DFT results

Within MS-B86bl, W2TiMoSe8 (Pmm2) is found to have an electronic DOS in a window of about ±0.4 eV centered on the Fermi energy of 0.320 states/eV per atom.
tetragonal GaGe2Nb4Sb4Si (I-42m, No. 121) was studied in PBEsol, where its electronic DOS in a window of about ±0.4 eV centered on the Fermi energy equals 0.275 states/eV per atom, its G_H equals 101.9 GPa, its Young's modulus E in the Hill approximation equals 246.1 GPa, its highest Γ-point phonon frequency of the simulation cell equals 325.2 1/cm, its mixing energy relative to GeNb2SiSb2 and GeNb2GaSb2 in the P-4m2 structure equals -9.957 meV atom⁻¹ and its Poisson's ratio ν_H in the Hill approximation equals 0.208.